formula; symmetry; system; functional; remark; result
Hf4CN2; I4/mmm; (100) facet, 6.7 Å film; DFT-LDA; -; vacuum work function 3.18 eV
MoGe; P2_13; (001) facet, 7.4 Å film; DFT (PBE); -; density of states N(E) averaged over approximately E_F ± 0.2 eV 0.678 states/eV per atom
NiIn2; I4/mcm; -; DFT (PBE); doubtful; density of states N(E) averaged over approximately E_F ± 0.2 eV 0.461 states/eV per atom
CrAu4; I4/m; (110) surface, 9.3 Å film; RPBE; -; "density of states N(E) averaged over approximately E_F ± 0.2 eV 0.399 states/eV per atom; spin polarisation of the electronic states near the Fermi level 25.88 %; max. atomic spin moment m_s 3.827 μ_B"